DFT results

Within r2SCAN meta-GGA, the (11-20) facet of Ga3InP3Sb (space group P3m1) (6.0 Å film) is found to have a calculated VBM–CBM gap of 0.92 eV.